{"compound": "WCl5* → WCl4* + Cl* on W-precovered, Si-terminated tetragonal WSi2(112) (18.5 W/nm²)", "system": "1.24 nm² of surface per periodic cell", "method": "harmonic transition-state theory on RPBE//rev-vdW-DF2", "remark": "the layer is metastable; the saddle is mainly another motion than the bond's breaking; may be too fast, as any rise to the separated fragments isn't counted; further bonds break past the saddle", "log10 γ at 300 °C, γ = reaction probability per gas-surface collision": 0.0}